r2SCAN run on ZrF2 (space group P-1) finished: maximum local magnetic moment = 0.27 Bohr magnetons, saturation magnetization = 0.00 T, lowest energy among non-FM spin configurations, referenced to FM = -18 meV per magnetic atom